Simulation summary

At the MACE-MPA-0 (machine-learned potential) level, Sn2SeTe (P4/mmm) shows a volume of 30 Å³ per atom.